Simulation summary

Calculations on Au substituting for Cu (next to 2 Al, 8 Cu and 2 Ni) in NiCu6Al (P4/mmm) (1 in 24) with MACE-MPA-0 (machine-learned potential) yield a substitution energy of 0.00 eV. With r2SCAN, we obtain for Pd substituting for Ru in CeRuSi3 (I4mm) (1 in 5) a substitution energy of 0.26 eV. Calculations on a neutral Se vacancy in LiCd2AlSe4 (I-4) (40-atom cell) with HSE06 yield a calculated widest band gap in the vicinity of the Fermi level of 2.467 eV and a calculated energy separation between the highest filled and lowest empty states of 2.467 eV. Calculations on a neutral P vacancy defect (next to 3 Al and 1 In) in AlIn$_{3}$N$_{2}$P$_{2}$ (P3m1) (32-atom supercell, referenced to the pure elements) with optB88-vdW (remark: doubtful: it includes the strain energy of another functional's geometry) yield a defect formation energy of 3.19 eV. Calculations on a (10-11)-oriented Ni$_{8}$Ta$_{5}$ surface (R-3m) (12.2 Å thick film) with optB88-vdW yield a D(E) averaged from about 0.2 eV below to about 0.2 eV above E$_{F}$ of 0.937 states/eV per atom. With PET-OMat-S (machine-learned potential), we obtain for IrCr (P-6m2) a V/N of 13.1 Å³ per atom. With WC, we obtain for GaCrTaC (P-3m1) a D(E) averaged from about 0.2 eV below to about 0.2 eV above E$_{F}$ of 0.617 states/eV per atom. Calculations on neutral Li in an interstitial position in MnB$_{2}$TiO$_{6}$ (R-3) (calculated in a cell of 40 atoms) with DD-RSH-CAM yield a calculated energy separation between the highest filled and lowest empty states of 0.000 eV, a total magnetic moment per cell of 21 Bohr magnetons and a maximum local spin moment of 4.684 Bohr magnetons.